First-principles data

| Crystal | Symmetry | Case | Functional | Mean distance to the nearest neighbour [Å] | Mean distance from the Na site to its 4 nearest neighbours [Å] |
|---|---|---|---|---|---|
| LiNaAl2S4 | I-4 | on the lattice of LiAgAl2S4 | DFT (r2SCAN) | 2.313 | 2.610 |